Calculated properties

* post-reaction complex of the abstraction MoCl₄ + CH₃ → MoCl₃ + CH₃Cl in the gas phase, total spin 3/2: ωB97M-V//ωB97X-D3(BJ) (remark: not checked against measurements) ΔH(298 K) relative to separated reactants -62.1 kJ/mol
* encounter complex in the gas-phase protolytic reaction of ScCl₃ with HI yielding ScCl₂I and HCl, singlet spin state: r2SCAN-D4//ωB97X-D3(BJ) (remark: not checked against measurements) ΔH(298 K) relative to separated reactants -55.3 kJ/mol
* the reactant complex of the gas-phase protolysis Rh(CH2CHCH2)3 + HCOOH → Rh(CH2CHCH2)2(HCOO) + CH3CHCH2, singlet: PBE0-D3(BJ)//ωB97X-D3(BJ) (remark: not checked against measurements) ΔH(298 K) relative to separated reactants -30.6 kJ/mol
* the reactant complex of the gas-phase abstraction MoBr4 + SiH3 → MoBr3 + SiH3Br, quartet: ωB97M-V//ωB97X-D3(BJ) (remark: not checked against measurements) ΔH(298 K) relative to separated reactants -71.2 kJ/mol
* post-reaction complex of the abstraction ReF₆ + SiH₃ → ReF₅ + SiH₃F in the gas phase, on the triplet surface: r2SCAN-D4//ωB97X-D3(BJ) (remark: not checked against measurements; strong spin-orbit coupling is left out) ΔH(298 K) relative to separated reactants -259.2 kJ/mol
* pre-reactive complex for gas-phase ligand exchange between Pt(CH₃)₂(CO)₂ and AlCl₃ to form Pt(CH₃)Cl(CO)₂ and Al(CH₃)Cl₂, singlet spin state: ωB97M-V//ωB97X-D3(BJ) (remark: not checked against measurements) ΔH(298 K) relative to separated reactants -74.1 kJ/mol
* reactant complex (RC) of the oxidative addition Ni(CO)₃(g) + Si₂H₆(g) → Ni(SiH₃)₂(CO)₃(g), singlet spin state: r2SCAN-D4//ωB97X-D3(BJ) (remark: not checked against measurements) ΔH(298 K) relative to separated reactants -54.3 kJ/mol
* gas-phase MoOCl₃ + SiCl₂ → MoO(SiCl₃)Cl₂ insertion intermediate, doublet, with both the old and the new bonds: ωB97M-V//ωB97X-D3(BJ) (remark: not checked against measurements) ΔH(298 K) relative to separated reactants -122.6 kJ/mol
* intermediate in the gas-phase exchange of ligands between TiBr₄ and BCl₃ to give TiBr₃Cl and BBrCl₂, total spin 0, having both the existing and the new bonds: PW6B95-D3(BJ)//ωB97X-D3(BJ) (remark: not checked against measurements) ΔH(298 K) relative to separated reactants 34.3 kJ/mol
* intermediate of the gas-phase ligand exchange WF6 + Al(N(CH3)2)3 → W(N(CH3)2)F5 + Al(N(CH3)2)2F, total spin 0, having both the existing and the new bonds: ωB97M-V//ωB97X-D3(BJ) (remark: not checked against measurements) ΔH(298 K) relative to separated reactants -120.4 kJ/mol
* post-reaction complex of the abstraction TiCl₄ + SiCl₃ → TiCl₃ + SiCl₄ in the gas phase, spin doublet: PBE0-D3(BJ)//ωB97X-D3(BJ) (remark: not checked against measurements) ΔH(298 K) relative to separated reactants -103.1 kJ/mol
* the reactant complex of the gas-phase abstraction Ni(dmap)2 + H → Ni(CH3N(CH3)CH2C(CH3)O)(dmap) + H2, doublet; dmap: 1-dimethylamino-2-propoxide: PBE0-D3(BJ)//ωB97X-D3(BJ) (remark: not checked against measurements) ΔH(298 K) relative to separated reactants -85.7 kJ/mol
* product-side complex in the gas-phase protolytic ligand exchange RuF₅ + N₂H₄ → Ru(NH₂NH)F₄ + HF, total spin 3/2: ωB97M-V//ωB97X-D3(BJ) (remark: not checked against measurements; spin-contaminated) ΔH(298 K) relative to separated reactants -211.1 kJ/mol
* the product complex of the gas-phase protolysis Ir(EtCp)(cod) + HI → Ir(cod)I + EtCpH, singlet; EtCpH: 1-ethylcyclopentadiene, cod: 1,5-cyclooctadiene: PBE0-D3(BJ)//ωB97X-D3(BJ) (remark: not checked against measurements) ΔH(298 K) relative to separated reactants -59.4 kJ/mol
* pre-reaction complex of the gas-phase reaction MoOF₄ + Si(OH)₂(OSiH₃)₂ → Mo(OSi(OH)(OSiH₃)₂)(OH)F₄, singlet; second reactant: a molecular model of a geminal silanol; surface modeled: silica: PW6B95-D3(BJ)//ωB97X-D3(BJ) (remark: not checked against measurements) ΔH(298 K) relative to separated reactants -38.0 kJ/mol
* product complex for the gas-phase ligand-exchange reaction TaCl₅ + Zn(C₂H₅)₂ → Ta(C₂H₅)Cl₄ + Zn(C₂H₅)Cl, singlet spin state: r2SCAN-D4//ωB97X-D3(BJ) (remark: not checked against measurements) ΔH(298 K) relative to separated reactants -96.6 kJ/mol
* the reactant complex of the gas-phase silylation AlH(CH3)2 + Si2Cl6 → AlH(SiCl3)(CH3) + SiCl3CH3, singlet: PBE0-D3(BJ)//ωB97X-D3(BJ) (remark: not checked against measurements) ΔH(298 K) relative to separated reactants -33.4 kJ/mol
* product complex of the gas-phase reaction Si(CH3)3(N(CH3)2) + Si(OH)3(Si(OH)3) → Si(CH3)3(Si(OH)3) + Si(OH)3(N(CH3)2), singlet; second reactant: a molecular model of an oxygen vacancy, which is an Si-Si bond; surface modeled: silica: PW6B95-D3(BJ)//ωB97X-D3(BJ) (remark: not checked against measurements) ΔH(298 K) relative to separated reactants -67.5 kJ/mol
* the reactant complex of the gas-phase ligand exchange AlH(CH3)2 + Zn(C2H5)2 → Al(C2H5)(CH3)2 + ZnH(C2H5), singlet: PW6B95-D3(BJ)//ωB97X-D3(BJ) (remark: not checked against measurements) ΔH(298 K) relative to separated reactants -45.8 kJ/mol
* the reactant complex of the gas-phase ligand exchange Al(CH3CH(CH3)O)(CH3)2 + AlCl3 → Al(CH3CH(CH3)O)(CH3)Cl + Al(CH3)Cl2, singlet: PW6B95-D3(BJ)//ωB97X-D3(BJ) (remark: not checked against measurements) ΔH(298 K) relative to separated reactants -229.3 kJ/mol
* reactant complex of the gas-phase abstraction MoH2Cp2 + CH3 → MoHCp2 + CH4, spin doublet: ωB97M-V//ωB97X-D3(BJ) (remark: not checked against measurements) ΔH(298 K) relative to separated reactants -5.2 kJ/mol
* intermediate in the gas-phase exchange of ligands between HfF₄ and SiH₂Cl₂ to give HfHF₃ and SiHCl₂F, total spin 0, having both the existing and the new bonds: PW6B95-D3(BJ)//ωB97X-D3(BJ) (remark: not checked against measurements) ΔH(298 K) relative to separated reactants 57.2 kJ/mol
* the reactant complex of the gas-phase reaction Si(CH3)3(OCH3) + Si(OH)(OSiH3)3 → Si(OH)(CH3)3 + Si(OCH3)(OSiH3)3, singlet; second reactant: a molecular model of a lone silanol; surface modeled: silica: PBE0-D3(BJ)//ωB97X-D3(BJ) (remark: not checked against measurements) ΔH(298 K) relative to separated reactants -44.5 kJ/mol
* prereactive complex in the gas-phase abstraction reaction of ScCl₃ with CH₃ forming ScCl₂ and CH₃Cl, spin doublet: ωB97M-V//ωB97X-D3(BJ) (remark: not checked against measurements) ΔH(298 K) relative to separated reactants -52.0 kJ/mol
* intermediate of the gas-phase reaction Hf(CH3O)3Cp + HOSiH2OSiH2OH → Hf(OSiH2OSiH2OH)(CH3O)2Cp + CH3OH, singlet, whose only reacting bonds are the old Hf-O and the old H-O and the new Hf-O and the new H-O, off the path; path: direct proton transfer from the second OH; second reactant: a molecular model of a pair of neighbouring silanols; surface modeled: silica: PW6B95-D3(BJ)//ωB97X-D3(BJ) (remark: not checked against measurements) ΔH(298 K) relative to separated reactants -98.1 kJ/mol
* product complex for the gas-phase ligand-exchange reaction Zn(CH₃)₂ + AlCl₃ → Zn(CH₃)Cl + Al(CH₃)Cl₂, singlet spin state: r2SCAN-D4//ωB97X-D3(BJ) (remark: not checked against measurements) ΔH(298 K) relative to separated reactants -127.6 kJ/mol
* reactant complex of the gas-phase protolysis Pt(CH3)2(cod) + HCOOH → Pt(HCOO)(CH3)(cod) + CH4, singlet; cod: 1,5-cyclooctadiene: r2SCAN-D4//ωB97X-D3(BJ) (remark: not checked against measurements) ΔH(298 K) relative to separated reactants -37.1 kJ/mol
* the reactant complex of the gas-phase oxidative addition Ni(CO)3 + CH3CH2I → Ni(C2H5)I(CO)3, singlet: r2SCAN-D4//ωB97X-D3(BJ) (ωB97X-V for some structures) (remark: not checked against measurements) ΔH(298 K) relative to separated reactants -59.0 kJ/mol
* product complex (PC) for the silylation Rh(CH₂CHCH₂)₃(g) + Si₂H₆(g) → Rh(CH₂CHCH₂)₂(SiH₃)(g) + SiH₃CH₂CHCH₂(g), singlet spin state: PBE0-D3(BJ)//ωB97X-D3(BJ) (remark: not checked against measurements) ΔH(298 K) relative to separated reactants -69.8 kJ/mol
* Al(CH₃)₂Cl···SiH₂Cl₂ precursor complex on the gas-phase silylation pathway to Al(SiHCl₂)(CH₃)₂ + HCl, singlet spin state: PW6B95-D3(BJ)//ωB97X-D3(BJ) (remark: not checked against measurements) ΔH(298 K) relative to separated reactants -33.8 kJ/mol
* the reactant complex of the gas-phase reaction WCl5 + SiH(OSiH3)3 → W(Si(OSiH3)3)Cl4 + HCl, doublet; second reactant: a molecular model of a hydride; surface modeled: silica: PBE0-D3(BJ)//ωB97X-D3(BJ) (remark: not checked against measurements; strong spin-orbit coupling is left out) ΔH(298 K) relative to separated reactants -51.4 kJ/mol
* an intermediate of the gas-phase ligand exchange AlCl3 + AlH(CH3)2 → AlHCl2 + Al(CH3)2Cl, singlet, with both the old and the new bonds: r2SCAN-D4//ωB97X-D3(BJ) (remark: not checked against measurements) ΔH(298 K) relative to separated reactants -153.3 kJ/mol